Calculated properties

LuAu2In (space group Fm-3m) by PBEsol + Boltzmann transport with electron-phonon scattering (remark: the same calculation in r2SCAN missed its lab check; the phonons aren't converged) → resistivity due to electron-phonon scattering at 295 K 16.4 μΩ cm, λ_mfp at 295 K, from ρλ/ρe-ph 6.54 nm
In(CH3)3 + HCl → In(CH3)2Cl + CH4 protolysis transition state in the gas phase, on the singlet surface by ωB97X-D3(BJ) → imaginary-mode wavenumber (magnitude) 740 1/cm, total Hirshfeld charge of the reactant 1 fragment 0.08 e